Calculated properties

Q: What does scalar-relativistic r2SCAN give for the hydrogen–osmium neutral-atom pair in isolation (Φ = V/VC, with VC the bare-nucleus Coulomb repulsion, lowest electronic state found) (remark: not checked against measurements)?
A: The ratio of the interatomic potential to the unscreened nuclear Coulomb repulsion at 0.07 Å is 0.528, the ratio of the interatomic potential to the unscreened nuclear Coulomb repulsion at 0.1 Å is 0.430, the ratio of the interatomic potential to the unscreened nuclear Coulomb repulsion at 0.125 Å is 0.368, the ratio of the interatomic potential to the unscreened nuclear Coulomb repulsion at 0.15 Å is 0.316, the ratio of the interatomic potential to the unscreened nuclear Coulomb repulsion at 0.2 Å is 0.234 and the ratio of the interatomic potential to the unscreened nuclear Coulomb repulsion at 0.25 Å is 0.178.

Task: estimate the HSE06 on r2SCAN geometries result for diamond-cubic Si (Fd-3m) with 3.12% of its atoms replaced by In (1.5×10²¹ cm⁻³) (periodically repeated neutral dopants, lattice constants fixed at the undoped r2SCAN values, no SOC) (remark: this method missed its lab check).
Answer: optical m* (undoped host, RBA, same hole density p) 0.394 m0 and unscreened plasma frequency ħω_p (rigid-band model of the undoped host, same hole density) 2.33 eV